| Formula | Space group | Theory | Result |
|---|---|---|---|
| Sr3Tm4O9 | R3 | DFT (r2SCAN) | volumetric mass density 7.28 g cm⁻³; energy above the convex hull of competing phases 56 meV per atom |
| Ta-W-Ni compound Ta2W5Ni2 | I4/mmm | DFT (r2SCAN) | net spin moment 0.00 Bohr magnetons per atom |